According to HSE06 on r2SCAN+rVV10 geometries, polar orthorhombic ZrO₂ (space group 29) with cation-site Sr at 3.12% and compensating O vacancies on 1.56% of the O sublattice (clamped to the polar phase's (111) plane at -3% biaxial strain, in its own lowest orientation, one quasi-random Zr31SrO63 cell) (remark: not checked against measurements) has a highest filled level relative to the polar Pca21 film's (aligned at the anions) of 0.00 eV and a lowest empty level relative to the polar Pca21 film's (aligned at the anions) of -0.02 eV.

At the HSE06 on r2SCAN+rVV10 geometries level, t-phase Hf₀.₅Zr₀.₅O₂ (P42/nmc) with 3.12% Ca (cation-site basis) and 1.56% compensating O vacancies (O-site basis) (clamped to the polar phase's (001) plane at -2% biaxial strain, in its own lowest orientation, one quasi-random Zr16Hf15CaO63 cell) (remark: not checked against measurements) shows a highest filled level relative to the polar Pca21 film's (aligned at the anions) of -0.02 eV and a lowest empty level relative to the polar Pca21 film's (aligned at the anions) of 0.38 eV.

At the HSE06 on r2SCAN+rVV10 geometries level, antipolar orthorhombic (Pbca) HfO2 (clamped to the polar phase's (011) plane at -1% biaxial strain, in its own lowest orientation) (remark: not checked against measurements) shows a highest filled level relative to the polar Pca21 film's (aligned at the anions) of -0.14 eV and a lowest empty level relative to the polar Pca21 film's (aligned at the anions) of -0.20 eV.

According to HSE06 on r2SCAN+rVV10 geometries, polar orthorhombic HfO₂ (space group 29) with cation-site Ca at 3.12% and compensating O vacancies on 1.56% of the O sublattice (clamped to the polar phase's (111) plane at +2% biaxial strain, in its own lowest orientation, one quasi-random Hf31CaO63 cell) (remark: not checked against measurements) has a highest filled level relative to the polar Pca21 film's (aligned at the anions) of 0.00 eV and a lowest empty level relative to the polar Pca21 film's (aligned at the anions) of 0.00 eV.

According to HSE06 on r2SCAN+rVV10 geometries, polar orthorhombic ZrO₂ (space group 29) with cation-site Ba at 3.12% and compensating O vacancies on 1.56% of the O sublattice (clamped to the polar phase's (001) plane at -2% biaxial strain, in its own lowest orientation, one quasi-random Zr31BaO63 cell) (remark: not checked against measurements) has a highest filled level relative to the polar Pca21 film's (aligned at the anions) of -0.07 eV and a lowest empty level relative to the polar Pca21 film's (aligned at the anions) of -0.10 eV.

According to HSE06 on r2SCAN+rVV10 geometries, polar orthorhombic (Pca21) Hf0.5Zr0.5O2 with Al on 6.25% of the cation sites and compensating vacancies on 1.56% of the O sites (clamped to the polar phase's (001) plane at 0% biaxial strain, in its own lowest orientation, one quasi-random Hf15Zr15Al2O63 cell) (remark: not checked against measurements) has a highest filled level relative to the polar Pca21 film's (aligned at the anions) of 0.00 eV and a lowest empty level relative to the polar Pca21 film's (aligned at the anions) of 0.00 eV.

At the HSE06 on r2SCAN+rVV10 geometries level, antipolar orthorhombic (Pbca) Hf₀.₅Zr₀.₅O₂ doped with 3.12 cat.% Mg, charge-compensated by oxygen vacancies on 1.56% of the O sites (clamped to the polar phase's (111) plane at -3% biaxial strain, in its own lowest orientation, one quasi-random Zr16Hf15MgO63 cell) (remark: not checked against measurements) shows a highest filled level relative to the polar Pca21 film's (aligned at the anions) of -0.10 eV and a lowest empty level relative to the polar Pca21 film's (aligned at the anions) of 0.10 eV.

According to HSE06 on r2SCAN+rVV10 geometries, polar orthorhombic HfO₂ (space group 29) with cation-site Ba at 3.12% and compensating O vacancies on 1.56% of the O sublattice (clamped to the polar phase's (001) plane at -3% biaxial strain, in its own lowest orientation, one quasi-random Hf31BaO63 cell) (remark: not checked against measurements) has a highest filled level relative to the polar Pca21 film's (aligned at the anions) of -0.14 eV and a lowest empty level relative to the polar Pca21 film's (aligned at the anions) of -0.14 eV.

According to HSE06 on r2SCAN+rVV10 geometries, Ce-substituted Pbca HfO₂ (antipolar orthorhombic), Ce/(all cations) = 6.25% (clamped to the polar phase's (111) plane at -2% biaxial strain, in its own lowest orientation, one quasi-random Hf30Ce2O64 cell) (remark: not checked against measurements) has a highest filled level relative to the polar Pca21 film's (aligned at the anions) of -0.12 eV and a lowest empty level relative to the polar Pca21 film's (aligned at the anions) of 0.05 eV.

According to HSE06 on r2SCAN+rVV10 geometries, Hf₀.₅Zr₀.₅O₂ with the antipolar Pbca structure (clamped to the polar phase's (111) plane at -1% biaxial strain, in its own lowest orientation, one quasi-random Hf16Zr16O64 cell) (remark: not checked against measurements) has a highest filled level relative to the polar Pca21 film's (aligned at the anions) of -0.13 eV and a lowest empty level relative to the polar Pca21 film's (aligned at the anions) of -0.16 eV.

According to HSE06 on r2SCAN+rVV10 geometries, polar orthorhombic (Pca21) ZrO2 with Gd on 6.25% of the cation sites and compensating vacancies on 1.56% of the O sites (clamped to the polar phase's (001) plane at -3% biaxial strain, in its own lowest orientation, one quasi-random Zr30Gd2O63 cell) (remark: not checked against measurements; 4f levels left out) has a highest filled level relative to the polar Pca21 film's (aligned at the anions) of -0.15 eV and a lowest empty level relative to the polar Pca21 film's (aligned at the anions) of -0.30 eV.

According to HSE06 on r2SCAN+rVV10 geometries, t-phase HfO₂ (P42/nmc) with 3.12% Sr (cation-site basis) and 1.56% compensating O vacancies (O-site basis) (clamped to the polar phase's (111) plane at -3% biaxial strain, in its own lowest orientation, one quasi-random Hf31SrO63 cell) (remark: not checked against measurements; the tetragonal cell is distorted, and is tetragonal only on average) has a highest filled level relative to the polar Pca21 film's (aligned at the anions) of 0.04 eV and a lowest empty level relative to the polar Pca21 film's (aligned at the anions) of 0.33 eV.

At the HSE06 on r2SCAN+rVV10 geometries level, polar orthorhombic HfO₂ (space group 29) with cation-site Al at 6.25% and compensating O vacancies on 1.56% of the O sublattice (clamped to the polar phase's (001) plane at -2% biaxial strain, in its own lowest orientation, one quasi-random Hf30Al2O63 cell) (remark: not checked against measurements) shows a highest filled level relative to the polar Pca21 film's (aligned at the anions) of -0.11 eV and a lowest empty level relative to the polar Pca21 film's (aligned at the anions) of -0.23 eV.

At the HSE06 on r2SCAN+rVV10 geometries level, polar orthorhombic (Pca21) Hf0.5Zr0.5O2 with La on 6.25% of the cation sites and compensating vacancies on 1.56% of the O sites (clamped to the polar phase's (001) plane at -2% biaxial strain, in its own lowest orientation, one quasi-random Hf15Zr15La2O63 cell) (remark: not checked against measurements) shows a highest filled level relative to the polar Pca21 film's (aligned at the anions) of -0.06 eV and a lowest empty level relative to the polar Pca21 film's (aligned at the anions) of -0.11 eV.

According to HSE06 on r2SCAN+rVV10 geometries, polar orthorhombic Hf₀.₅Zr₀.₅O₂ (space group 29) with cation-site Gd at 6.25% and compensating O vacancies on 1.56% of the O sublattice (clamped to the polar phase's (111) plane at +2% biaxial strain, in its own lowest orientation, one quasi-random Hf15Zr15Gd2O63 cell) (remark: not checked against measurements; 4f levels left out) has a highest filled level relative to the polar Pca21 film's (aligned at the anions) of 0.00 eV and a lowest empty level relative to the polar Pca21 film's (aligned at the anions) of 0.00 eV.

At the HSE06 on r2SCAN+rVV10 geometries level, yttrium-doped Hf₀.₅Zr₀.₅O₂, monoclinic P21/c polymorph, 6.25% cation-site substitution, 1.56% of O sites vacant as compensation (clamped to the polar phase's (111) plane at +2% biaxial strain, in its own lowest orientation, one quasi-random Hf15Zr15Y2O63 cell) (remark: not checked against measurements) shows a highest filled level relative to the polar Pca21 film's (aligned at the anions) of -0.17 eV and a lowest empty level relative to the polar Pca21 film's (aligned at the anions) of 0.12 eV.

At the HSE06 on r2SCAN+rVV10 geometries level, monoclinic (P21/c) Hf0.5Zr0.5O2 with Si on 6.25% of the cation sites (clamped to the polar phase's (001) plane at -2% biaxial strain, in its own lowest orientation, one quasi-random Hf15Zr15Si2O64 cell) (remark: not checked against measurements; the monoclinic phase is strongly distorted) shows a highest filled level relative to the polar Pca21 film's (aligned at the anions) of -0.15 eV and a lowest empty level relative to the polar Pca21 film's (aligned at the anions) of 0.03 eV.

At the HSE06 on r2SCAN+rVV10 geometries level, Ti-substituted Pca2₁ Hf₀.₅Zr₀.₅O₂, 6.25% of cation sites (clamped to the polar phase's (001) plane at -2% biaxial strain, in its own lowest orientation, one quasi-random Hf15Zr15Ti2O64 cell) (remark: not checked against measurements) shows a highest filled level relative to the polar Pca21 film's (aligned at the anions) of -0.05 eV and a lowest empty level relative to the polar Pca21 film's (aligned at the anions) of -0.08 eV.

According to HSE06 on r2SCAN+rVV10 geometries, Ce-substituted Pbca Hf₀.₅Zr₀.₅O₂ (antipolar orthorhombic), Ce/(all cations) = 6.25% (clamped to the polar phase's (111) plane at +1% biaxial strain, in its own lowest orientation, one quasi-random Hf15Zr15Ce2O64 cell) (remark: not checked against measurements) has a highest filled level relative to the polar Pca21 film's (aligned at the anions) of -0.09 eV and a lowest empty level relative to the polar Pca21 film's (aligned at the anions) of -0.02 eV.

At the HSE06 on r2SCAN+rVV10 geometries level, antipolar orthorhombic (Pbca) ZrO₂ doped with 6.25 cat.% Al, charge-compensated by oxygen vacancies on 1.56% of the O sites (clamped to the polar phase's (001) plane at -3% biaxial strain, in its own lowest orientation, one quasi-random Zr30Al2O63 cell) (remark: not checked against measurements) shows a highest filled level relative to the polar Pca21 film's (aligned at the anions) of -0.12 eV and a lowest empty level relative to the polar Pca21 film's (aligned at the anions) of -0.13 eV.